Calculations on MgZnMo4O8 in F-43m, cubic with r2SCAN+U yield a magnetic moment of 0.00 μB per atom.

With r2SCAN meta-GGA, we obtain for Ca3Al2Ge3O12 in Ia-3d a magnetic moment of 0.00 μB per atom.

With r2SCAN meta-GGA, we obtain for YAc8Sc7O24 in P-1, triclinic a magnetic moment of 0.00 μB per atom.

With r2SCAN+rVV10, we obtain for MgGa2SiN4 in I-42m, tetragonal a magnetic moment of 0.00 μB per atom.